[LAK] MgCoF4 (Cmmm): highest spin magnetic moment among all atomic sites = 2.780 Bohr magnetons
[PBE+U] NiClI, ultrathin sheet: highest spin magnetic moment among all atomic sites = 1.613 Bohr magnetons
[HSEsol] La2NiSiO6 (P4/mmm) (remark: not the ground state): highest spin magnetic moment among all atomic sites = 1.717 Bohr magnetons
[PBE+U] Ba2CrOF6 (Cc): highest spin magnetic moment among all atomic sites = 2.320 Bohr magnetons